First-principles data

r2SCAN+U gives Li2TlCoO4 in I-42m, #121 a cobalt electric field gradient (V_zz) of -16.6 ×10²¹ V/m², an EFG asymmetry parameter η at the Co site of 0.00, a magnitude of C_Q(Co) of 169 MHz, a highest nuclear quadrupole resonance frequency of cobalt of 36.2 MHz, an oxygen electric field gradient (V_zz) of 7.25 ×10²¹ V/m² and an EFG asymmetry parameter η at the O site of 0.62.

r²SCAN predicts that Hf3Zr3AuSb2 in P-62m has an interband contribution to ε_2 at 0.5 eV of 39, an interband contribution to ε_2 at 0.75 eV of 29, an interband contribution to ε_2 at 1 eV of 28, an interband contribution to ε_2 at 1.25 eV of 28, an interband contribution to ε_2 at 1.5 eV of 30 and an interband contribution to ε_2 at 2 eV of 19.

r²SCAN gives Y2Ru3Pt in R-3m, #166 an interband contribution to ε_2 at 0.5 eV of 61, an interband contribution to ε_2 at 0.75 eV of 62, an interband contribution to ε_2 at 1 eV of 65, an interband contribution to ε_2 at 1.25 eV of 58, an interband contribution to ε_2 at 1.5 eV of 55 and an interband contribution to ε_2 at 2 eV of 34.

r²SCAN gives Y2AgAu3 in P4mm, #99 an Y–Au nearest-neighbor distance of 2.98 Å, an Y–Ag nearest-neighbor distance of 2.99 Å and an Ag–Au nearest-neighbor distance of 3.00 Å.